We ran r2SCAN+rVV10 on an I atom (bonded to Ta of the surface; one of 2 alike) of reacted SiI4 (split into I2Si (on Ta) and 2 × I (on Ta)) on structurally distorted (100)-oriented cubic TaN with a bare surface (coverage 0.65 per nm²) (remark: the thin slab distorts; the surface is metastable, as it has a lower form; other products may be lower) and found that its bond length I-Ta (to the surface) is 2.80 Å and its height above the adsorbate-free surface's top heavy atom is 2.2 Å.